Computed values

According to HSE06 on r2SCAN geometries, an O atom (bonded to 3 Ga; 3.10 Å from the defect) at interstitial H (charge -1; as H on metal; nearest metals In at 1.8 Å, Ga at 2.3 Å, Ga at 2.5 Å, In at 3.0 Å and In at 3.1 Å) in a-In-Ga-O (cation ratio In:Ga = 1:2) (remark: such values missed their lab check; a learned potential made the glass; usually not the lowest form at this charge) has a quadrupole coupling C_Q of ¹⁷O of 4.50 MHz.
According to r2SCAN meta-GGA, nitrogen vacancy near the HfO₂/GaN(0001) interface (depth 1.5 Å in GaN, interface 1 = Ga-polar (0001) GaN meeting HfO₂, 4 Ga nearest neighbours) (remark: one site in one model; the defect moves or rebonds away from this site; includes a wider rearrangement of the stack; not converged with the cell's size; the same calculation in HSE06 missed its lab check) has a transition level above valence band of GaN (+3/+1) of 1.07 eV.
At the HSE06 hybrid DFT level, Ag incorporated on the Si sublattice in 3C-silicon carbide (M_tot = 3 μ_B at q = 0, M_tot = 2 μ_B at q = -1) (remark: the spin is unsure; such energies were too low in their lab check) shows a vertical emission energy if radiative (electron capture at charge 0) of 0.38 eV, a vertical photoionization energy (electron release from charge -1) of 0.88 eV, a vertical emission energy if radiative (hole capture at charge -1) of 1.34 eV and a vertical photoionization energy (hole release from charge 0) of 1.85 eV.
According to HISS + transition-state theory with a kT/h prefactor, an O vacancy in the interfacial region between an amorphous Al₂O₃ film and the SnO(001) substrate (1.7 Å into the amorphous Al2O3 from interface 1, total charge +1, reaction: H in the O vacancy → the vacancy + H on a nearby anion) (remark: one path at one site in one model; the products have a lower arrangement; not checked against measurements) has a log10 of the zero-point-corrected reverse rate per second (at 125 °C) of 7.5 and a log10 of the zero-point-corrected reverse rate per second (at 400 °C) of 9.9.
According to LAK on r2SCAN geometries, B-doped diamond (Fd-3m) with [B] = 1.4×10²¹ cm⁻³ (0.781 at.% on C sites) (neutral dopants on a regular lattice, r2SCAN cell of the dopant-free crystal, SOC off) (remark: not checked against measurements) has a Fermi level below the valence band edge (undoped host with as many holes in rigid bands) of 0.345 eV and a density of states at the Fermi level (undoped host with as many holes in rigid bands) of 6.2e+21 per eV per cm³.
According to LC-ωPBE-D3(BJ)/SMD//B3LYP-D4 with no outer waters, the equilibrium [Co(H₂O)₆]³⁺ + C₁₀H₁₂N₂O₈⁴⁻ ⇌ [Co(C₁₀H₁₂N₂O₈)]⁻ + 6 H₂O in aqueous solution (ligand, in any protonation state: ethylenediaminetetraacetate) (remark: the same calculation in ωB97M-V/SMD missed its lab check; the method's mean absolute error on like measurements is 10.4 log units) has a log10 of the binding constant at 25 °C of 93.2.
At the harmonic transition-state theory on rev-vdW-DF2 level, acac* + H₂O* → Hacac* + OH* on Cu(111) (Hacac: acetylacetone (enol), acac: acetylacetonate) (remark: this method missed its lab check on barriers) shows a log10 of the backward rate constant in s⁻¹ (300 °C, per site at unit coverages) of 11.6.
According to r2SCAN meta-GGA, an O atom (bonded to 1 Ga and 3 Zn; 3.46 Å from the defect) at an O vacancy with one H 2.2 Å away (charge -1; as H on metal; the missing O was bonded to 1 Ga and 3 Zn; the metals nearest to the vacant site are Zn at 1.5 Å, Zn at 1.9 Å, Zn at 2.1 Å, Ga at 2.3 Å and Ga at 3.4 Å) in a-Ga-Zn-O (cation ratio Ga:Zn = 1:1) (remark: not checked against measurements; a learned potential made the glass; the structure isn't a minimum in HSE06; metals trap two of the electrons; without the cell's charged background, about 0.2 eV higher per unit of positive charge; with the core hole its sign may differ) has an initial-state O 1s binding-energy shift (relative to its element's mean in the defect-free film) of -0.24 eV and an initial-state O 1s binding-energy shift (relative to the same atom without the defect) of -0.47 eV.
According to optB88-vdW//rev-vdW-DF2, MoO₂I₂* on CO-precovered Mo(110), 10.7 CO nm⁻² (A = 1.12 nm²) (remark: the same calculation in rev-vdW-DF2 missed its lab check on clean surfaces; the layer rearranges into a higher form than its reference, and a lower one may exist; it may split as it lands) has a change in adsorption energy from the clean surface (positive if weaker) of 4.76 eV.
At the r2SCAN+rVV10 level, polar o-ZrO₂ co-doped on the cation sublattice with Sc (6.25%) and W (3.12%) (stress-free cell, one SQS of composition Zr₂₉Sc₂WO₆₄, uniform +P to -P reversal, polar ↔ spacer layers) (remark: not checked against measurements; the band's highest image may be no saddle; another path to the same state is lower) shows a switching barrier of 90.6 meV per formula unit.
According to ωB97M-V/SMD//B3LYP-D4, Hf–N bond cleavage in HfF₃-NH₂ (a cluster model of an oxidized hafnium nitride surface) by H₃PO₄ in aqueous solution (3 additional explicit water molecules, 1 M etchant, pathway in which the metal first binds the incoming group) (remark: this method missed its lab check; the metal has fewer neighbors than in many solids, so may react far more easily than its film; the metal may hold too few waters; ωB97M-V's barriers on metals are below measured ones) has a Gibbs energy barrier at 25 °C (largest rise from the reactants or any minimum reached first) of 48.5 kJ/mol and a log10 of the Eyring rate per bond in s⁻¹ (25 °C, 1 mol/L of etchant) of 4.3.
At the r2SCAN meta-GGA level, a substrate-free layer, 4.12 nm thick, parallel to the (001) plane of niobium arsenide (NbAs) (I4₁md, #109) (asymmetric slab of 28 atomic layers, Nb-terminated top surface) (remark: this method missed its lab check on elements' work functions; magnetic here, unlike the bulk, perhaps spuriously) shows a work function (mean of the top and bottom faces) of 4.42 eV.